Simulation summary

According to r2SCAN meta-GGA, Mg6In5Ge in P2/m has a reflectance (450 nm) of 79 %, a reflectance (550 nm) of 78 %, a reflectance (633 nm) of 69 % and a reflectance (650 nm) of 69 %. According to r2SCAN meta-GGA, Ag3ZnGa in C2/m has a reflectance (450 nm) of 69 %, a reflectance (550 nm) of 73 %, a reflectance (633 nm) of 71 % and a reflectance (650 nm) of 70 %.